First-principles data

Within PBEsol, a 2D sheet of GaInS$_{2}$ is found to have an ionization energy of 6.36 eV.